DFT results

Crystal  Case  Functional  Remark  Transition level above valence band of Si0.5Ge0.5 (+1/0) [eV]
interstitial H near the interface of SiO2 on Si0.5Ge0.5(001) strained to Si  distance to interface 1 = 5.4 Å, in a-SiO2, CN(O) = 1 at q = +1, CN(Si) = 1 at q = -1  TASK  one site in one model; a metastable level in HSE06; its depth differs with its charge; the same calculation in HSE06 missed its lab check  0.26